Within DFT (PBEsol), SbP3 in R3 is found to have an elastic stiffness c44 of 39.09 GPa, a VRH Poisson's ratio of 0.303, a longitudinal sound velocity vl (polycrystalline) of 3.916 km/s, an aggregate shear-wave velocity VS of 2.081 km/s and an elastic-constant Debye temperature TD of 248.6 K.